First-principles data

pre-reactive complex for the protonolysis reaction Ta(CH₃)₃Cl₂ + CH₃OH → Ta(CH₃O)(CH₃)₃Cl + HCl in the gas phase, singlet; ωB97X-D3(BJ); H–Cl separation for the bond created by the reaction 3.28 Å; Mayer bond index of the H-Cl bond that the reaction creates 0.00
pre-reactive complex for the protonolysis reaction IrCl₃ + HCOOH → Ir(HCOO)Cl₂ + HCl in the gas phase, triplet; ωB97X-D3(BJ); H–Cl separation for the bond created by the reaction 1.93 Å; Mayer bond index of the H-Cl bond that the reaction creates 0.23
the transition state of the gas-phase reaction HCl + Si(NH2)4 → NH3 + SiCl(NH2)3, singlet path, step 2 of 2; second reactant: a molecular model of an amino group; surface modeled: silicon nitride; ωB97X-D3(BJ) (remark: another of the model's groups binds in the highest saddle, which may lie too low); H-Cl internuclear distance for the bond broken in going from reactants to products 3.54 Å; MBO of the H–Cl bond that breaks in the reaction 0.00
gas-phase protolysis transition state [SnCl₄···CH₃C(O)OH]‡ leading to Sn(CH₃C(O)O)Cl₃ + HCl, singlet path; ωB97X-D3(BJ); H···Cl separation in the nascent bond 1.32 Å; Mayer bond order between the bond-forming H and Cl atoms 0.86
product complex (PC) for the silylation Ti(CH₃)Cl₃(g) + SiH₂Cl₂(g) → Ti(SiHCl₂)(CH₃)Cl₂(g) + HCl(g), singlet; ωB97X-D3(BJ); H–Cl separation for the bond created by the reaction 1.31 Å; Mayer bond index of the H-Cl bond that the reaction creates 0.85
transition structure for gas-phase silyl-group transfer between NiCl₂ and SiHCl₃ to form Ni(SiCl₃)Cl and HCl, singlet path; ωB97X-V; H···Cl separation in the nascent bond 1.77 Å; Mayer bond order between the bond-forming H and Cl atoms 0.29
saddle point for the gas-phase TiCl₂F₂ + HF → TiClF₃ + HCl protonolysis reaction, singlet path; ωB97X-D3(BJ); H···Cl separation in the nascent bond 1.52 Å; Mayer bond order between the bond-forming H and Cl atoms 0.52
saddle point for the gas-phase WO(CH₃O)₂Cl₂ + CH₃OH → WO(CH₃O)₃Cl + HCl protonolysis reaction, singlet path; ωB97X-D3(BJ); H···Cl separation in the nascent bond 1.43 Å; Mayer bond order between the bond-forming H and Cl atoms 0.68